Simulation summary

amorphous SiO<sub>2</sub> with 4.1 OH/nm², Hf(NO3)4 adsorbed on a full inhibitor layer of acetic acid (bound by AcOH + OH* → C2H3O2* + H2O; 3.4 per nm²), less one molecule per cell,, 1.45 nm² cell by transition-state theory on r2SCAN+rVV10 (remark: not checked against measurements; one patch of a glass that a learned potential made; the slab has a lower form; with estimated vibrations) → Arrhenius activation energy E<sub>a</sub>,des for desorption of the intact molecule, T = 250 °C 1.46 eV, base-10 logarithm of the Arrhenius A factor for non-dissociative desorption in s⁻¹ at 250 °C 19.9, base-10 logarithm of the rate constant for desorption of the intact molecule in s⁻¹ at 150 °C 2.4, base-10 logarithm of the rate constant for desorption of the intact molecule in s⁻¹ at 250 °C 5.7, base-10 logarithm of the rate constant for desorption of the intact molecule in s⁻¹ at 350 °C 8.0
bare Cu(111), HfCl4 adsorbed on a full inhibitor layer of 1-octanethiol (bound by OctSH → C8H17S* + ½ H2; 6.1 per nm²), less one molecule per cell,, 1.48 nm² cell by transition-state theory on optB88-vdW//r2SCAN+rVV10 (remark: not checked against measurements; with estimated vibrations) → Arrhenius activation energy E<sub>a</sub>,des for desorption of the intact molecule, T = 250 °C 0.65 eV, base-10 logarithm of the rate constant for desorption of the intact molecule in s⁻¹ at 150 °C 8.7, base-10 logarithm of the rate constant for desorption of the intact molecule in s⁻¹ at 250 °C 10.2, base-10 logarithm of the rate constant for desorption of the intact molecule in s⁻¹ at 350 °C 11.2
clean (0001) surface of ruthenium, (cyclopentadienyl)tris(dimethylamido)hafnium adsorbed on a full inhibitor layer of pyridine (bound by pyridine → pyridine*; 2.5 per nm²), 1.57 nm² cell by transition-state theory on rev-vdW-DF2//r2SCAN+rVV10 (remark: not checked against measurements; with estimated vibrations) → Arrhenius activation energy E<sub>a</sub>,des for desorption of the intact molecule, T = 250 °C 0.70 eV, base-10 logarithm of the rate constant for desorption of the intact molecule in s⁻¹ at 150 °C 10.8, base-10 logarithm of the rate constant for desorption of the intact molecule in s⁻¹ at 250 °C 12.4
amorphous Al<sub>2</sub>O<sub>3</sub> with 7.2 OH/nm², Mo(CO)6 adsorbed on a full inhibitor layer of benzenethiol (bound by PhSH + OH* → C6H5S* + H2O; 2.7 per nm²), 1.11 nm² cell by transition-state theory on rev-vdW-DF2//r2SCAN+rVV10 (remark: not checked against measurements; one patch of a glass that a learned potential made; the slab has a lower form; with estimated vibrations) → Arrhenius activation energy E<sub>a</sub>,des for desorption of the intact molecule, T = 250 °C 0.64 eV, base-10 logarithm of the rate constant for desorption of the intact molecule in s⁻¹ at 150 °C 8.8, base-10 logarithm of the rate constant for desorption of the intact molecule in s⁻¹ at 250 °C 10.3, base-10 logarithm of the rate constant for desorption of the intact molecule in s⁻¹ at 350 °C 11.3
amorphous HfO<sub>2</sub> with 6.7 OH/nm², HfCl4 adsorbed on a full inhibitor layer of acetic acid (bound by AcOH + OH* → C2H3O2* + H2O; 6.7 per nm²), 1.19 nm² cell by transition-state theory on rev-vdW-DF2//r2SCAN+rVV10 (remark: not checked against measurements; one patch of a glass that a learned potential made; with estimated vibrations) → Arrhenius activation energy E<sub>a</sub>,des for desorption of the intact molecule, T = 250 °C 1.26 eV, base-10 logarithm of the rate constant for desorption of the intact molecule in s⁻¹ at 150 °C 3.6, base-10 logarithm of the rate constant for desorption of the intact molecule in s⁻¹ at 250 °C 6.5, base-10 logarithm of the rate constant for desorption of the intact molecule in s⁻¹ at 350 °C 8.4
AlN(0001) surface terminated by NH<sub>2</sub> on three quarters of the top Al and by NH<sub>3</sub> on the remaining quarter, tricarbonyl(1,3-cyclohexadiene)ruthenium adsorbed, 1.00 nm² cell by transition-state theory on HSE06-D3(BJ)//r2SCAN+rVV10 (remark: not checked against measurements; the polar slab has an unscreened field) → Arrhenius activation energy E<sub>a</sub>,des for desorption of the intact molecule, T = 250 °C 0.52 eV, base-10 logarithm of the rate constant for desorption of the intact molecule in s⁻¹ at 150 °C 11.5, base-10 logarithm of the rate constant for desorption of the intact molecule in s⁻¹ at 250 °C 12.7
a-Si<sub>3</sub>N<sub>4</sub> with 4.3 NH<sub>2</sub>/nm² and 4.3 NH/nm², MoCl5 adsorbed on a full inhibitor layer of CF3C2H4SH (bound by CF3C2H4SH + NH2* → C3H4SF3* + NH3; 3.4 per nm²), less one molecule per cell,, 1.16 nm² cell by transition-state theory on optB88-vdW//r2SCAN+rVV10 (remark: not checked against measurements; one patch of a glass that a learned potential made; the reference layer relaxed to a lower form; the slab has a lower form; with estimated vibrations) → Arrhenius activation energy E<sub>a</sub>,des for desorption of the intact molecule, T = 400 °C 1.15 eV, base-10 logarithm of the rate constant for desorption of the intact molecule in s⁻¹ at 250 °C 7.2, base-10 logarithm of the rate constant for desorption of the intact molecule in s⁻¹ at 400 °C 9.7, base-10 logarithm of the rate constant for desorption of the intact molecule in s⁻¹ at 550 °C 11.2
bare TiN(100) surface, MoCl5 adsorbed on a full inhibitor layer of pyrrole (bound by pyrrole → C4H4N* + ½ H2; 3.9 per nm²), 1.78 nm² cell by transition-state theory on optB88-vdW//r2SCAN+rVV10 (remark: not checked against measurements; with estimated vibrations) → Arrhenius activation energy E<sub>a</sub>,des for desorption of the intact molecule, T = 400 °C 1.89 eV, base-10 logarithm of the rate constant for desorption of the intact molecule in s⁻¹ at 250 °C 1.1, base-10 logarithm of the rate constant for desorption of the intact molecule in s⁻¹ at 400 °C 5.1, base-10 logarithm of the rate constant for desorption of the intact molecule in s⁻¹ at 550 °C 7.7
bare Mo(110), Mo(CO)6 adsorbed on a full inhibitor layer of HCOOH (bound by HCOOH → CHO2* + ½ H2; 7.2 per nm²), less one molecule per cell,, 1.54 nm² cell by transition-state theory on optB88-vdW//r2SCAN+rVV10 (remark: not checked against measurements; with estimated vibrations) → Arrhenius activation energy E<sub>a</sub>,des for desorption of the intact molecule, T = 250 °C 0.94 eV, base-10 logarithm of the rate constant for desorption of the intact molecule in s⁻¹ at 150 °C 7.9, base-10 logarithm of the rate constant for desorption of the intact molecule in s⁻¹ at 250 °C 10.1, base-10 logarithm of the rate constant for desorption of the intact molecule in s⁻¹ at 350 °C 11.5
bare W(110), tricarbonyl(trimethylenemethane)ruthenium adsorbed on a full inhibitor layer of aniline (bound by aniline → C6H6N* + ½ H2; 2.0 per nm²), 1.48 nm² cell by transition-state theory on rev-vdW-DF2//r2SCAN+rVV10 (remark: not checked against measurements; the adsorbed molecule has taken so much charge that it has all but reacted; with estimated vibrations) → Arrhenius activation energy E<sub>a</sub>,des for desorption of the intact molecule, T = 250 °C 4.72 eV, base-10 logarithm of the rate constant for desorption of the intact molecule in s⁻¹ at 150 °C -35.9, base-10 logarithm of the rate constant for desorption of the intact molecule in s⁻¹ at 250 °C -25.1, base-10 logarithm of the rate constant for desorption of the intact molecule in s⁻¹ at 350 °C -17.8
hydroxyl-covered hexagonal La<sub>2</sub>O<sub>3</sub>(0001) (OH coverage 10.0 nm⁻²), aniline adsorbed, 1.20 nm² cell by transition-state theory on HSE06-D3(BJ)//r2SCAN+rVV10 (remark: not checked against measurements; includes a rearrangement of the surface; the slab has a lower form; the surface has many forms, and lower ones may exist) → Arrhenius activation energy E<sub>a</sub>,des for desorption of the intact molecule, T = 250 °C 1.20 eV, base-10 logarithm of the rate constant for desorption of the intact molecule in s⁻¹ at 150 °C 3.5, base-10 logarithm of the rate constant for desorption of the intact molecule in s⁻¹ at 250 °C 6.2, base-10 logarithm of the rate constant for desorption of the intact molecule in s⁻¹ at 350 °C 8.1, base-10 logarithm of the rate constant for desorption of the intact molecule in s⁻¹ at 450 °C 9.4
model native oxide of Mo: a-MoO<sub>3</sub>, 4.1 OH nm⁻², HfCl4 adsorbed on a full inhibitor layer of butanethiol (bound by BuSH + OH* → C4H9S* + H2O; 4.1 per nm²), 1.46 nm² cell by transition-state theory on optB88-vdW//r2SCAN+rVV10 (remark: not checked against measurements; one patch of a glass that a learned potential made; with estimated vibrations) → Arrhenius activation energy E<sub>a</sub>,des for desorption of the intact molecule, T = 250 °C 0.68 eV, base-10 logarithm of the rate constant for desorption of the intact molecule in s⁻¹ at 150 °C 9.7, base-10 logarithm of the rate constant for desorption of the intact molecule in s⁻¹ at 250 °C 11.3, base-10 logarithm of the rate constant for desorption of the intact molecule in s⁻¹ at 350 °C 12.3